SevenNet-l3i5 (machine-learned potential) predicts that KSrAs [F-43m] has a lowest optical phonon at the zone centre (negative if imaginary) of 103.9 cm⁻¹.
rVV10 gives GeC2O4 [C2/c] a lowest optical phonon at the zone centre (negative if imaginary) of 75.15 cm⁻¹.
MACE-MPA-0 (machine-learned potential) predicts that CaPdRuSi2 [I-4m2] has a lowest optical phonon at the zone centre (negative if imaginary) of 135.5 cm⁻¹.
DFT-PBEsol predicts that NiCuGaAl [F-43m] has a lowest optical phonon at the zone centre (negative if imaginary) of 134.6 cm⁻¹, an electron-phonon coupling constant λ of 0.343 and an electrons' mean free path at 300 K of 15.35 nm.
AM05 predicts that tetragonal Pt2Si (+2.4% isotropic strain within the (100) plane) has a lowest optical phonon at the zone centre (negative if imaginary) of 124.8 cm⁻¹.
DFT-PBEsol gives NiPt5Cu4Ga2 [C2/m] a lowest optical phonon at the zone centre (negative if imaginary) of 35.86 cm⁻¹.
DFT-HSE06 predicts that Hf2WIn [P4/mmm] has a lowest optical phonon at the zone centre (negative if imaginary) of 94.16 cm⁻¹.
PET-MAD-S 1.6 (machine-learned potential) gives K2InF5 [P4/mmm] a lowest optical phonon at the zone centre (negative if imaginary) of -67.81 cm⁻¹.
r²SCAN+rVV10 gives CoSiO3 [Pmma] a lowest optical phonon at the zone centre (negative if imaginary) of -57.21 cm⁻¹.
DFT-r2SCAN gives ordered SrMg0.5Zn0.5 [P4/mmm] (strained +2.25% in shear between [100] and [001]) a lowest optical phonon at the zone centre (negative if imaginary) of 77.88 cm⁻¹.
rVV10 predicts that RuO4 [C2/c] (external pressure of 1.5 GPa) has a lowest optical phonon at the zone centre (negative if imaginary) of 59.27 cm⁻¹.
DFT-r2SCAN gives TiRh5 [Cmmm] a lowest optical phonon at the zone centre (negative if imaginary) of 135.5 cm⁻¹.
r²SCAN+rVV10 gives MoO3-II [P2_1/m] (+4.5% isotropic strain within the (001) plane) a lowest optical phonon at the zone centre (negative if imaginary) of 104.9 cm⁻¹.
DFT-HSE06 gives NbCoNiAl [F-43m] (external pressure of 1.5 GPa) (remark: doubtful) a lowest optical phonon at the zone centre (negative if imaginary) of 197.1 cm⁻¹.
DFT-PBEsol gives FrBrCl [C2/m] (at 3 GPa) a lowest optical phonon at the zone centre (negative if imaginary) of 20.48 cm⁻¹, a mean electronic relative permittivity of 4.054 and a long-wavelength refractive index (mean over directions) of 2.013.
PET-OMat-S (machine-learned potential) predicts that MgAl8 [I4/mmm] has a lowest optical phonon at the zone centre (negative if imaginary) of 137.2 cm⁻¹.
DFT-PBEsol predicts that Y5B [R-3m] has a lowest optical phonon at the zone centre (negative if imaginary) of 35.33 cm⁻¹.
vdW-DF3-opt1 predicts that InCl [P6_3/mmc] has a lowest optical phonon at the zone centre (negative if imaginary) of -56.01 cm⁻¹.
DFT-r2SCAN predicts that Sc3As2S [Immm] (-3% (100) biaxial strain, out-of-plane dimension fixed) has a lowest optical phonon at the zone centre (negative if imaginary) of 123.8 cm⁻¹.
r²SCAN+D3(BJ) gives ordered Sc1.5Ga0.5YN3 [P-6m2] a lowest optical phonon at the zone centre (negative if imaginary) of 36.45 cm⁻¹, a mean electronic relative permittivity of 6.679 and a long-wavelength refractive index (mean over directions) of 2.584.
DFT-HSE06 predicts that SrPt2SiAl [I-4m2] has a lowest optical phonon at the zone centre (negative if imaginary) of 96.02 cm⁻¹.
r²SCAN+rVV10 predicts that ottemannite Sn2S3 [Pnma] (-0.5% isotropic strain within the (001) plane) has a lowest optical phonon at the zone centre (negative if imaginary) of 33.58 cm⁻¹.
PET-OMat-S (machine-learned potential) gives GaVO4 [I-4] a lowest optical phonon at the zone centre (negative if imaginary) of 96.72 cm⁻¹.
DFT-HSE06 predicts that CsKCdO2 [C2/m] has a lowest optical phonon at the zone centre (negative if imaginary) of 35.70 cm⁻¹.
DFT-r2SCAN predicts that wolframite-type GaTaO4 [P2/c] has a lowest optical phonon at the zone centre (negative if imaginary) of 116.0 cm⁻¹.
MACE-MPA-0 (machine-learned potential) predicts that Nb2VAu9 [P-3m1] has a lowest optical phonon at the zone centre (negative if imaginary) of 29.92 cm⁻¹.
DFT-r2SCAN gives LiNbO3-type ZnSnO3 [R3c] (+3% biaxial strain in the (11-20) plane, other dimensions held) a lowest optical phonon at the zone centre (negative if imaginary) of 82.43 cm⁻¹, a mean electronic relative permittivity of 4.574 and a long-wavelength refractive index (mean over directions) of 2.139.
DFT-PBEsol gives Sr3Ga2SnGe [Imm2] a lowest optical phonon at the zone centre (negative if imaginary) of 52.46 cm⁻¹.
DFT-PBEsol gives Sb4BNAs4 [I-4] a lowest optical phonon at the zone centre (negative if imaginary) of 65.69 cm⁻¹.
DFT-PBEsol predicts that ordered Hf0.75Ti0.25Ir [Imm2] has a lowest optical phonon at the zone centre (negative if imaginary) of 68.05 cm⁻¹.
rVV10 predicts that HfZrSnSe6 [P312] (-1.5% (0001) biaxial strain, out-of-plane dimension fixed) has a lowest optical phonon at the zone centre (negative if imaginary) of 33.44 cm⁻¹.
PET-MAD-S 1.6 (machine-learned potential) predicts that ZrPdIn2 [P4/mmm] has a lowest optical phonon at the zone centre (negative if imaginary) of 98.94 cm⁻¹.